Computed values

low-density amorphous InGaZnO4 (5.24 g/cm³), O atom (bonded to 1 In and 2 Ga; 2.92 Å from the defect) at an O vacancy holding one H (charge -1; as H on metal; the missing O was bonded to 2 Ga and 1 Zn; nearest metals Ga at 1.4 Å, Ga at 1.4 Å, Zn at 1.9 Å, Ga at 3.8 Å and In at 3.8 Å); DFT-r2SCAN (remark: not checked against measurements; a learned potential made the glass; metals trap two of the electrons, and in HSE06 such forms are almost never as stable as charge +1; without the cell's charged background, about 0.2 eV higher per unit of positive charge; with the core hole its sign may differ); initial-state contribution to the O 1s binding energy shift from the average over O atoms in the defect-free film 0.22 eV; O 1s BE shift (initial state only, same atom, defective minus pristine) -0.07 eV
amorphous 2:1:1 indium-gallium-zinc oxide, O atom (bonded to 1 In and 3 Zn; 3.39 Å from the defect) at interstitial H (charge +1; as a hydroxyl; nearest metals Ga at 2.5 Å, Zn at 2.6 Å, In at 2.7 Å, Zn at 2.8 Å and In at 3.0 Å); DFT-r2SCAN (remark: not checked against measurements; a learned potential made the glass; includes a lasting rearrangement of the glass; without the cell's charged background, about 0.2 eV higher per unit of positive charge; with the core hole its sign may differ); initial-state contribution to the O 1s binding energy shift from the average over O atoms in the defect-free film 0.25 eV; O 1s BE shift (initial state only, same atom, defective minus pristine) 0.16 eV
amorphous 3:2:1 indium-gallium-zinc oxide, O atom (bonded to 3 In and 1 Ga; 3.30 Å from the defect) at an O vacancy (charge 0; the missing O was bonded to 2 In and 2 Ga; nearest metals In at 1.9 Å, Ga at 2.2 Å, In at 2.3 Å, Ga at 2.4 Å and In at 2.9 Å); DFT-r2SCAN (remark: not checked against measurements; a learned potential made the glass; with the core hole its sign may differ); initial-state contribution to the O 1s binding energy shift from the average over O atoms in the defect-free film 0.24 eV; O 1s BE shift (initial state only, same atom, defective minus pristine) 0.04 eV
amorphous Ga-Zn-O with Ga:Zn = 1:5, O atom (bonded to 4 Zn; 2.85 Å from the defect) at interstitial H (charge +1; as a hydroxyl; nearest metals Ga at 2.3 Å, Zn at 2.6 Å, Ga at 2.7 Å, Zn at 2.9 Å and Zn at 3.1 Å); DFT-r2SCAN (remark: not checked against measurements; a learned potential made the glass; without the cell's charged background, about 0.2 eV higher per unit of positive charge; with the core hole its sign may differ); initial-state contribution to the O 1s binding energy shift from the average over O atoms in the defect-free film -0.28 eV; O 1s BE shift (initial state only, same atom, defective minus pristine) -0.02 eV
amorphous 2:2:1 indium-gallium-zinc oxide, O atom (bonded to 3 In; 3.28 Å from the defect) at interstitial H (charge -1; as H on metal; nearest metals Ga at 1.8 Å, In at 1.9 Å, Ga at 2.8 Å, In at 3.1 Å and In at 3.3 Å); DFT-r2SCAN (remark: not checked against measurements; a learned potential made the glass; usually not the lowest form at this charge; without the cell's charged background, about 0.2 eV higher per unit of positive charge; with the core hole its sign may differ); initial-state contribution to the O 1s binding energy shift from the average over O atoms in the defect-free film -0.88 eV; O 1s BE shift (initial state only, same atom, defective minus pristine) -0.08 eV
amorphous In-Ga-Zn oxide (In:Ga:Zn = 1:1:2), O atom (bonded to 2 In and 2 Zn; 2.39 Å from the defect) at an O vacancy holding one H (charge -1; as H on metal; the missing O was bonded to 1 In and 2 Zn; nearest metals Zn at 1.6 Å, Zn at 1.9 Å, In at 2.0 Å, Zn at 3.0 Å and Zn at 3.1 Å); DFT-r2SCAN (remark: not checked against measurements; a learned potential made the glass; it may ionize in a larger cell; metals trap two of the electrons, and in HSE06 such forms are almost never as stable as charge +1; without the cell's charged background, about 0.2 eV higher per unit of positive charge; with the core hole its sign may differ); initial-state contribution to the O 1s binding energy shift from the average over O atoms in the defect-free film -0.14 eV; O 1s BE shift (initial state only, same atom, defective minus pristine) -0.15 eV
amorphous In-Zn-O with In:Zn = 1:1, O atom (bonded to 2 In and 1 Zn; to 3 In and 1 Zn without the defect; 3.85 Å from the defect) at an O vacancy holding two H (charge 0; as two H on metals; the missing O was bonded to 2 In and 1 Zn; nearest metals Zn at 1.9 Å, In at 2.0 Å, In at 2.1 Å, In at 3.1 Å and In at 3.4 Å); DFT-r2SCAN (remark: not checked against measurements; a learned potential made the glass; includes a lasting rearrangement of the glass; with the core hole its sign may differ); initial-state contribution to the O 1s binding energy shift from the average over O atoms in the defect-free film -0.33 eV; O 1s BE shift (initial state only, same atom, defective minus pristine) -0.19 eV
amorphous In-Ga-O with In:Ga = 3:1, O atom (bonded to 3 In; 1.81 Å from the defect) at interstitial H (charge -1; as a hydroxyl; nearest metals In at 2.5 Å, In at 2.5 Å, In at 2.8 Å, In at 3.0 Å and In at 3.1 Å); DFT-r2SCAN (remark: not checked against measurements; a learned potential made the glass; it may ionize in a larger cell; metals trap two of the electrons, and in HSE06 such forms are almost never as stable as charge +1; includes a lasting rearrangement of the glass; without the cell's charged background, about 0.2 eV higher per unit of positive charge; with the core hole its sign may differ); initial-state contribution to the O 1s binding energy shift from the average over O atoms in the defect-free film 0.11 eV; O 1s BE shift (initial state only, same atom, defective minus pristine) 0.46 eV
amorphous 3:1:1 indium-gallium-zinc oxide, O atom (bonded to 2 Ga and 1 Zn; 3.70 Å from the defect) at interstitial H (charge -1; as a hydroxyl; nearest metals Ga at 2.5 Å, In at 2.7 Å, In at 3.0 Å, In at 3.0 Å and In at 3.3 Å); DFT-r2SCAN (remark: not checked against measurements; a learned potential made the glass; it may ionize in a larger cell; metals trap two of the electrons, and in HSE06 such forms are almost never as stable as charge +1; includes a lasting rearrangement of the glass; without the cell's charged background, about 0.2 eV higher per unit of positive charge; with the core hole its sign may differ); initial-state contribution to the O 1s binding energy shift from the average over O atoms in the defect-free film 0.03 eV; O 1s BE shift (initial state only, same atom, defective minus pristine) -0.01 eV
amorphous In-Ga-O with In:Ga = 1:5, O atom (bonded to 2 Ga; to 3 Ga without the defect; 1.82 Å from the defect) at an O vacancy (charge 0; the missing O was bonded to 3 Ga; nearest metals Ga at 1.5 Å, Ga at 1.8 Å, Ga at 2.1 Å, Ga at 3.2 Å and Ga at 3.5 Å); DFT-r2SCAN (remark: not checked against measurements; a learned potential made the glass; with the core hole its sign may differ); initial-state contribution to the O 1s binding energy shift from the average over O atoms in the defect-free film -0.38 eV; O 1s BE shift (initial state only, same atom, defective minus pristine) 0.32 eV
amorphous Ga-Zn-O with Ga:Zn = 5:1, O atom (bonded to 3 Ga; 3.95 Å from the defect) at an O vacancy (charge 0; the missing O was bonded to 2 Ga and 2 Zn; nearest metals Zn at 1.6 Å, Ga at 1.6 Å, Zn at 2.2 Å, Ga at 2.3 Å and Ga at 3.2 Å); DFT-r2SCAN (remark: not checked against measurements; a learned potential made the glass; with the core hole its sign may differ); initial-state contribution to the O 1s binding energy shift from the average over O atoms in the defect-free film -0.02 eV; O 1s BE shift (initial state only, same atom, defective minus pristine) 0.07 eV
amorphous In-Zn oxide (In:Zn = 5:1), O atom (bonded to 3 In and 1 Zn; to 3 In without the defect; 3.64 Å from the defect) at interstitial H (charge -1; as a hydroxyl; nearest metals In at 2.4 Å, In at 2.6 Å, In at 2.6 Å, In at 2.9 Å and In at 3.0 Å); DFT-r2SCAN (remark: not checked against measurements; a learned potential made the glass; it may ionize in a larger cell; metals trap two of the electrons, and in HSE06 such forms are almost never as stable as charge +1; includes a lasting rearrangement of the glass; without the cell's charged background, about 0.2 eV higher per unit of positive charge; with the core hole its sign may differ); initial-state contribution to the O 1s binding energy shift from the average over O atoms in the defect-free film -0.93 eV; O 1s BE shift (initial state only, same atom, defective minus pristine) -0.66 eV